When In diffusion along the Σ5 (310)[001] symmetric tilt grain boundary in fcc Cu is calculated with GGA-PBEsol (remark: the same calculation in r2SCAN missed its lab check), the Q along [001] (formation + migration) is 1.62 eV, the Q along [1-30] (formation + migration) is 1.72 eV, the activation energy in the easiest direction minus the bulk value is -0.18 eV and the segregation-corrected activation energy difference, Qgb + E_seg − Q_bulk (easiest direction) is -1.25 eV.